Calculated properties

| Crystal | Space group | System | Method | Remark | Result | measured |
|---|---|---|---|---|---|---|
| Mg2S2SeTeZn2 | Pm | - | r2SCAN | - | electron effective mass 0.21 m_e | - |
| CoFe3Hf4 | P4/mmm | - | HSE06 | doubtful: the cell isn't fully relaxed | computed band gap 0.00 eV | - |
| c-silicon | - | - | r2SCAN | - | onset of strong absorption (10 per μm) 2.868 eV; reflectance at 589 nm 36.03 %; refractive index at 589 nm 4.003; extinction coefficient at 589 nm 0.000; refractive index at 193 nm 1.001; extinction coefficient at 193 nm 2.835 | refractive index 3.4 (rounded) |
| RuSi | Pmmn | - | r2SCAN | - | volume 13.2 Å³/atom | - |
| Ca4MgSe6Sr | C2/m | - | MS2 | doubtful: it includes the strain energy of another functional's geometry | formation energy -2.00 eV/atom | - |
| C2FeY2 | C2/m | ε_biax = +1.5% in the (001) plane | PBEsol | - | density of states within about 0.2 eV of the Fermi level 0.608 states/eV per atom; spin polarisation near the Fermi level 10.44 %; largest spin moment on one atom 0.697 μB; energy relative to the unstrained cell 5.126 meV/atom; mean in-plane stress, positive in tension 3.739 GPa | - |
| MoV11 | Immm | - | HSE06 | - | computed band gap 0.00 eV | - |
| CrO8RbS2 | P-3 | strained +2.4% in shear between [0001] and [1-100] | HSE06 | - | largest spin moment on one atom 2.850 μB; energy relative to the unstrained cell 0.514 meV/atom; shear stress 0.477 GPa | - |